DFT results

Calculations on gaseous CdO (name: cadmium monoxide) with ωB97M-V//ωB97X-D3(BJ) (remark: spin-contaminated) yield a contribution of cadmium 5s atomic orbitals to the molecular orbital that loses an electron on vertical ionization of 57 %, a contribution of oxygen 2p atomic orbitals to the molecular orbital that loses an electron on vertical ionization of 29 %, a hole-orbital weight outside the occupied free-atom shells (vertical ionization) of 12 % and an rms radius of the hole orbital for vertical ionization of 1.9 Å.